We ran DFT-LDA on TiO2 (anatase, 8 f.u.) with Ti partially replaced by 1 Mg and 2 Ta (lowest-energy arrangement identified, unstressed, Cm, a ≤ b in the ideal anatase setting) (remark: the same calculation in PBEsol on the r2SCAN+rVV10 structure missed its lab check) and found that its electronic dielectric constant along a is 6.00, its relative permittivity at optical frequencies for E ∥ b is 5.98 and its ε^∞_cc is 5.43.
When Hf(NMe2)4 adsorbed on bare monoclinic HfO2(001) (adsorbed as the whole molecule, 0.95 per square nanometre) is calculated with r²SCAN+rVV10 (remark: not checked against measurements; partly dissociated, with a bond stretched by over 18%; the clean slab may have lower forms), the adsorption energy, negative when adsorption is favourable is -5.08 eV.
When B dopant on the Al sublattice at the (11-20)-plane 180° domain wall in wurtzite AlN (armchair inversion domain boundary, charge state 0, one defect per 107 Å² of wall area) is calculated with r²SCAN+rVV10 (remark: not checked against measurements), the binding energy between defect and domain wall, E_b > 0 for attraction is 0.212 eV and the absolute domain-to-domain energy difference of the defect is 0.000 eV.
When V_O in a-Ga-Zn-O (Ga:Zn = 1:2) (156-atom model no. 2) is calculated with HSE06 (relaxed in HSE06) (remark: a learned potential made the glass; not checked against measurements; the RPA puts such levels lower in energy; corrected for the glass's own relaxation), the E_CBM − ε(+2/0), each charge state in its own ground-state site is -0.13 eV.
When the reaction In(HCOO)* + 2 F* → In vacancy + InF2(HCOO)(g) at a top In atom (originally bonded to 3 O and 3 F) on fluorine-terminated bixbyite-type In2O3(111) with a F surface density of 3.4 nm⁻² (1.78 nm² supercell) is calculated with RPBE//r²SCAN+rVV10 (remark: not checked against measurements; a state may be metastable), the energy required for desorption of the etch product is 2.97 eV.
When the Y_Zn defect in B4 ZnO (at the chemical-potential limit giving the lowest formation energy, Δμ(Y) = -4.76 eV, Δμ(Zn) = 0 eV (elemental references)) is calculated with r²SCAN with HSE06 band edges (remark: not checked against measurements), the ΔE_f(q = +1) with the Fermi energy at the VBM is -1.47 eV and the energy of defect formation with the Fermi level at the gap centre is -0.20 eV.
When cyclo[CH(SiH3)CHCHCHCH]* → C5H5* + SiH3* on the Si-terminated (011) surface of MnP-type RhSi (b < a < c) is calculated with RPBE//rev-vdW-DF2 (remark: it probably has a faster way to split; only an estimate, as no saddle converged), the saddle-point energy with respect to the gaseous reactant is 0.17 eV.
When the reaction MoOCl2* → MoCl2* + O* on Mo/Si-terminated tetragonal MoSi2(110) is calculated with rev-vdW-DF2 (remark: this method puts whole depositions too far uphill), the reaction energy with each species adsorbed separately is 0.22 eV.
When F on O's site in amorphous In-Ga-Zn oxide (In:Ga:Zn = 3:1:1) (at an O site originally bonded to In at 2.12 Å, In at 2.24 Å, In at 2.34 Å, In at 2.37 Å, Fermi level at the conduction band minimum, against ½F2 and ½O2) is calculated with HSE06 (relaxed in HSE06) (remark: a learned potential made the glass; not checked against measurements; one site in one model; the ion has left its site, so it's more like an interstitial near a neutral vacancy), the defect formation energy E^f[X^q] for q = -1 is 0.69 eV.
When an H atom (neighbours Zn at 1.72 Å (which has 3 O), Zn at 1.76 Å (3 O); nearest O at 2.48 and 2.79 Å) at an O vacancy holding two H (charge +1; as two H on metals; the missing O was bonded to 4 Zn; nearest metals Zn at 1.8 Å, Zn at 2.1 Å, Zn at 2.5 Å, Zn at 2.8 Å and Ga at 3.4 Å) in amorphous multicomponent oxide with In, Ga and Zn cations in a mole ratio of 1:3:6 is calculated with LAK on r²SCAN geometries (remark: a learned potential made the glass; the structure isn't a minimum in HSE06; this form is never the stable one in HSE06), the spin-up minus spin-down s-electron count in the atomic PAW sphere is 0.077 electrons.
We ran r²SCAN + harmonic transition-state theory on a near-interface Ge dangling bond with three Ge back-bonds at GeO2/Ge(001) (1.5 Å into the Ge from interface 2, total charge 0, reaction: Ge-H → bare Ge + H in a nearby bond) (remark: one path at one site in one model; may include a change elsewhere in the stack; more than one step, with one saddle converged; only H's modes are counted, with one too many at the saddle; no tunnelling; not checked against measurements) and found that its hydrogen/deuterium rate ratio of the forward reaction at 125 °C is 1.2 and its hydrogen/deuterium rate ratio of the forward reaction at 400 °C is 1.1.
We ran DFT-LDA on a rutile cell of 8 TiO2 formula units with 2 Ti replaced with La and 1 O atom removed ((110) film, -2% biaxial misfit strain, most stable of the configurations tested, P1 phase, ideal rutile frame with a ≤ b) (remark: the same calculation in PBEsol on the r2SCAN+rVV10 structure missed its lab check; the rutile cell is probably only metastable; the rutile cell is partly reconstructed; for one orientation of the dopants) and found that its electronic dielectric constant along a is 5.05, its relative permittivity at optical frequencies for E ∥ b is 5.11 and its ε^∞_cc is 5.50.